Calculated properties

Task: estimate the vdW-DF-cx result for the (001) surface of ScAgSe2 [P2_12_12_1] (d_slab = 19.6 Å).
Answer: ionization potential 5.72 eV